Computed values

When Ti$_3$SnO$_8$ (100) (C2/m, #12) is calculated with DFT-r2SCAN, the VBM depth below vacuum is 8.07 eV.